formula	symmetry	case	theory	result
orthorhombic NbMnH3	Cmcm, no. 63	-	r2SCAN	maximum atomic magnetic moment μ_max 1.89 Bohr magnetons; volume magnetization μ_0M 0.00 T; magnitude of the spin polarization at the Fermi level 0.0 %; energy by which FM order is favored over the best competing order -69.6 meV per magnetic atom
orthorhombic Ra3Fe2O7	Ccce, no. 68	-	r2SCAN+U	ρ 8.24 g/cm³; formation energy with respect to competing phases 35 meV/atom
hexagonal CaLuAu2Si2	P-6m2, no. 187	without spin polarization	r2SCAN	ρ 9.19 g/cm³; cohesive energy per atom 4.54 eV atom⁻¹; Fermi-level density of states 0.46 per eV per atom
monoclinic Mn2SnSe4	C2/m, no. 12	-	r2SCAN	ρ 5.22 g/cm³; formation energy with respect to competing phases 78 meV/atom; cohesive energy per atom 3.47 eV atom⁻¹
rhombohedral V2CN	R-3m, no. 166	-	PBE	magnetization M 0.00 Bohr magnetons per atom
tetragonal Sr2IrH5	I4mm, no. 107	-	r2SCAN	magnetization M 0.00 Bohr magnetons per atom
cubic FeBe3	Pm-3m, no. 221	-	r2SCAN	energy by which FM order is favored over the best competing order 184 meV per magnetic atom
trigonal Li2VHO2	P-3m1, no. 164	-	r2SCAN	ρ 3.14 g/cm³; formation energy with respect to competing phases 27 meV/atom; cohesive energy per atom 4.49 eV atom⁻¹